SbNO2F6 (space group Cmmm) (P = 8 GPa) was studied in r2SCAN+D3(BJ), where its optical absorption threshold at 10 per micron equals 5.036 eV, its reflectance (589 nm) equals 6.013 %, its n at 589 nm equals 1.650, its optical extinction coefficient at a wavelength of 589 nm equals 0.000, its n at 193 nm equals 1.703 and its optical extinction coefficient at a wavelength of 193 nm equals 0.227.
ZrS2O8 (space group C2/m) was studied in DD-PBE0, where its optical absorption threshold at 10 per micron equals 7.070 eV, its reflectance (589 nm) equals 6.416 %, its n at 589 nm equals 1.679, its optical extinction coefficient at a wavelength of 589 nm equals 0.000, its n at 193 nm equals 1.925 and its optical extinction coefficient at a wavelength of 193 nm equals 0.000.
Within DFT-HSE06, Cu2GeSSe2 (space group Cmc21) is found to have an optical absorption threshold at 10 per micron of 1.667 eV, a reflectance (589 nm) of 31.06 %, a n at 589 nm of 3.090, an optical extinction coefficient at a wavelength of 589 nm of 1.096, a n at 193 nm of 2.163 and an optical extinction coefficient at a wavelength of 193 nm of 1.363.
K2PdH3Cl (space group Amm2) was studied in DFT-r2SCAN, where its optical absorption threshold at 10 per micron equals 2.874 eV, its reflectance (589 nm) equals 11.19 %, its n at 589 nm equals 2.005, its optical extinction coefficient at a wavelength of 589 nm equals 0.000 and its optical extinction coefficient at a wavelength of 193 nm equals 0.763.
Within DFT-PBEsol, MgSb4O8 (space group P-1) (on the lattice of MgBi4O8) is found to have an optical absorption threshold at 10 per micron of 2.080 eV, a reflectance (589 nm) of 29.65 %, a n at 589 nm of 3.300, an optical extinction coefficient at a wavelength of 589 nm of 0.522, a n at 193 nm of 1.683 and an optical extinction coefficient at a wavelength of 193 nm of 1.423.
Within DFT-r2SCAN, scheelite-type SrZnF4 (under biaxial strain of +1% in the (100) plane) is found to have an optical absorption threshold at 10 per micron of 7.079 eV, a reflectance (589 nm) of 3.730 %, a n at 589 nm of 1.479, an optical extinction coefficient at a wavelength of 589 nm of 0.000, a n at 193 nm of 1.657 and an optical extinction coefficient at a wavelength of 193 nm of 0.088. In experiments on unstrained SrZnF4 (I41/a), the refractive index is 1.455 (at 589 nm).
Within DFT-HSE06, Sc2VAsO8 (space group Amm2) (under biaxial strain of +0.75% in the (001) plane) is found to have an optical absorption threshold at 10 per micron of 5.490 eV, a reflectance (589 nm) of 9.551 %, a n at 589 nm of 1.895, an optical extinction coefficient at a wavelength of 589 nm of 0.000, a n at 193 nm of 1.979 and an optical extinction coefficient at a wavelength of 193 nm of 0.689.
RbScGaF7 (space group Immm) was studied in GW (G0W0@r2SCAN), where its optical absorption threshold at 10 per micron equals 10.44 eV, its reflectance (589 nm) equals 3.206 %, its n at 589 nm equals 1.436, its optical extinction coefficient at a wavelength of 589 nm equals 0.000, its n at 193 nm equals 1.501 and its optical extinction coefficient at a wavelength of 193 nm equals 0.000.